First-principles data

rhombohedral ordered Ga0.4Al0.6N [R3m], neutral N monovacancy (site 3 of 5), 40-site supercell | PBEsol (remark: doubtful) | total spin magnetic moment of the cell 0.125 μ_B | largest local spin magnetic moment μ_spin 0.008 μ_B
tetragonal Cs2AgPbCl6 [I4/m], Te incorporated on the Cl sublattice (site 1 of 2), on 1 of 18 sublattice sites | vdW-DF-cx | DOS near EF (about ±0.4 eV) 0.302 states/eV per atom